Simulation summary

formula, case, method, net spin on the atom (in its Voronoi cell) [electrons]
monoclinic HfO2, "Hf-site Y complexed with Hf-site Zr (Y_Hf–Zr_Hf), charge 0, spin 1/2, about C1 symmetry, nucleus: Hf with 7 O at 2.05 to 2.18 Å, 2.16 Å from the atom with the most spin", DD-PBE0 on HSE06 geometries, -0.014